DFT results

Co_Si in 3C-SiC [No. 216] (net magnetization 1 μB (q = 0), 2 μB (q = -1), metastable geometry for q = -1) was studied in DD-r2SCAN (remark: such values missed their lab check), where its relaxation energy (charge 0, from the geometry of charge -1) equals 0.32 eV, its Huang Rhys factor (charge 0, from the geometry of charge -1) equals 4.9, its effective phonon energy (charge 0, along the 0/-1 configuration coordinate) equals 57 meV, its relaxation energy (charge -1, from the geometry of charge 0) equals 0.35 eV, its Huang Rhys factor (charge -1, from the geometry of charge 0) equals 5.1 and its effective phonon energy (charge -1, along the 0/-1 configuration coordinate) equals 61 meV.

The Zn_Si-Ge_Si associate in c-Si (M_tot = 2 μ_B at q = 0, M_tot = 1 μ_B at q = -1) was studied in DD-r2SCAN (remark: the spin is unsure; from an extrapolated curve; such values missed their lab check), where its relaxation energy (charge 0, from the geometry of charge -1) equals 0.10 eV and its Huang Rhys factor (charge 0, from the geometry of charge -1) equals 4.4.

Within HISS, the W_Hf-Si_Hf associate in monoclinic HfO2 (net magnetization 1 μB (q = +1), 2 μB (q = 0), metastable geometry for q = +1) (remark: such values missed their lab check) is found to have a relaxation energy (charge +1, from the geometry of charge 0) of 0.98 eV, a Huang Rhys factor (charge +1, from the geometry of charge 0) of 18, an effective phonon energy (charge +1, along the +1/0 configuration coordinate) of 48 meV, a relaxation energy (charge 0, from the geometry of charge +1) of 1.01 eV, a Huang Rhys factor (charge 0, from the geometry of charge +1) of 19 and an effective phonon energy (charge 0, along the +1/0 configuration coordinate) of 47 meV.

Within DD-r2SCAN, the H_i-P_Si associate in low quartz (SiO2) (net magnetization 1 μB (q = +1), 0 μB (q = 0), metastable geometry for q = +1) (remark: one charge is never the lowest (negative U); such values missed their lab check) is found to have a relaxation energy (charge +1, from the geometry of charge 0) of 3.19 eV and a relaxation energy (charge 0, from the geometry of charge +1) of 3.93 eV.

Within HISS, Ge on Si's site next to interstitial H in beta-Si3N4 [P63/m] (net spin 1 μB at charge -2 and 0 μB at charge -3, in a metastable form at charge -3) (remark: it has rearranged away from the named sites; one charge is never the lowest (negative U); the pair isn't bound at some charges; such values missed their lab check) is found to have a relaxation energy (charge -2, from the geometry of charge -3) of 1.19 eV, a Huang Rhys factor (charge -2, from the geometry of charge -3) of 27, an effective phonon energy (charge -2, along the -2/-3 configuration coordinate) of 39 meV, a relaxation energy (charge -3, from the geometry of charge -2) of 1.03 eV, a Huang Rhys factor (charge -3, from the geometry of charge -2) of 20 and an effective phonon energy (charge -3, along the -2/-3 configuration coordinate) of 46 meV.

Within r²SCAN, Cl_O in α-Al2O3 [No. 167] (M_tot = 1 μ_B at q = 0, M_tot = 0 μ_B at q = -1) (remark: one charge is never the lowest (negative U); from an extrapolated curve; such values missed their lab check) is found to have a relaxation energy (charge -1, from the geometry of charge 0) of 1.43 eV and a Huang Rhys factor (charge -1, from the geometry of charge 0) of 20.